- S vacancy filled by CH2 in a freestanding 2H-WS2 monolayer: rev-vdW-DF2 (remark: not checked against measurements) formation energy when neutral (from graphite, H2 gas and α-S) 2.10 eV
- substitutional oxygen on the sulfur sublattice of an unsupported 2H-MoS2 monolayer at 2% tensile biaxial strain: hybrid DFT (HSE06) (remark: not checked against measurements) formation energy when neutral (from O2 gas and α-S) -0.75 eV
- In on Se's site in free-standing monolayer 2H-WSe2: r2SCAN+rVV10 (remark: not checked against measurements) formation energy when neutral (from solid In and solid Se) 3.24 eV